At the r2SCAN level, Cl diffusion along the Σ13 (320)[001] symmetric tilt grain boundary in fcc Cu (remark: this method missed its lab check) shows a migration energy of the substitutional chlorine–copper vacancy complex along [001] of 1.13 eV and a migration energy of the substitutional chlorine–copper vacancy complex along [2-30] of 1.52 eV.